r2SCAN+U predicts that Mg₂Mo₃O₈ (#186) (temperature: 300) has a lattice thermal conductivity along c at 300 K by the Boltzmann equation in r2SCAN+U of 11.78 W/(m K) and a rise in the lattice thermal conductivity in r2SCAN+U at 300 K with one isotope of each element of 5.5 %.
strained cells' levels (r2SCAN, without spin-orbit coupling) predicts that CdSeS (P213) (temperature: 600, bands: hse06, carriers: holes, doping: 19) has a holes' deformation potential of 2.5 eV.
r2SCAN's bands fitted to HSE06's (with spin-orbit coupling) gives ZnSb₂ (#14) (temperature: 900, bands: hse06, carriers: electrons, doping: 19) a band gap of the bands used, in HSE06 with spin-orbit coupling of 0.79 eV.
r²SCAN predicts that MgBeGeSiN4 (Pc) (remark: without LO-TO splitting) has a highest zone-center phonon frequency of 910 cm-1.
r²SCAN predicts that the (011) surface of patronite VS4 (C2/c) has an ionization energy of 5.32 eV.
r²SCAN predicts that the (001) face of BaMg₂Bi₂ (#62) has a surface energy of 0.52 J/m2.
r2SCAN, from the optical spectrum gives CuSc₆S₈ (#225) a plasma energy of the free electrons of 4.04 eV.
r²SCAN predicts that RbNaMgCl₄ (#62) has a net magnetic moment of 0.00 μB/atom.